formula, case, method, remark, ⁷¹Ga quadrupole coupling C_Q (eQV_zz/h) [MHz], EFG tensor asymmetry
amorphous Ga-Zn oxide (Ga:Zn = 2:1), "Ga atom (neighbours O at 1.83, 1.84, 1.85 and 1.88 Å; nearest metal Zn at 3.09 Å; 2.07 Å from the defect) at an O vacancy (charge +2; the missing O was bonded to 3 Ga; nearest metals Ga at 2.1 Å, Ga at 2.1 Å, Ga at 2.6 Å, Ga at 2.8 Å and Zn at 2.9 Å)", HSE06 on r2SCAN geometries, such values missed their lab check; a learned potential made the glass, 17.1, 0.53
a-In–Ga–Zn–O with cation ratio In:Ga:Zn = 2:3:1, "Ga atom (bonded to 5 O; 2.43 Å from the defect) at interstitial H (charge -1; as a hydroxyl; nearest metals Ga at 2.3 Å, Ga at 2.4 Å, In at 2.7 Å, In at 2.8 Å and In at 3.0 Å)", r2SCAN, "such values missed their lab check; a learned potential made the glass; metals trap two of the electrons, and in HSE06 such forms are almost never as stable as charge +1; includes a lasting rearrangement of the glass", -17.4, 0.35
a-In–Ga–Zn–O with cation ratio In:Ga:Zn = 1:4:1, "Ga atom (bonded to 5 O; 3.70 Å from the defect) at an O vacancy holding one H (charge -1; as H on metal; the missing O was bonded to 3 Ga; nearest metals Ga at 1.7 Å, Ga at 1.7 Å, Ga at 1.7 Å, Ga at 3.5 Å and Ga at 3.7 Å)", r2SCAN, "such values missed their lab check; a learned potential made the glass; metals trap two of the electrons, and in HSE06 such forms are almost never as stable as charge +1", -16.3, 0.77
amorphous In-Ga oxide (In:Ga = 1:2), "Ga atom (bonded to 5 O; 2.70 Å from the defect) at interstitial H (charge -1; as a hydroxyl; nearest metals Ga at 2.4 Å, Ga at 2.4 Å, Ga at 2.5 Å, Ga at 2.7 Å and In at 2.9 Å)", r2SCAN, "such values missed their lab check; a learned potential made the glass; metals trap two of the electrons, and in HSE06 such forms are almost never as stable as charge +1; includes a lasting rearrangement of the glass", -13.3, 0.35